Simulation summary

We ran r²SCAN + T-matrix and Boltzmann transport on a vacancy on B's site in zinc-blende BP (F-43m) (charge -3, no free-carrier scattering, 1e20 defects/cm³) (remark: this method missed its lab check on dopants that give free carriers; a lower structure may have been missed; this charge state may not be the stable one) and found that its phonon thermal conductivity degradation (T = 300 K) is 65 % and its additional thermal resistivity at 300 K is 3.9 m K/kW.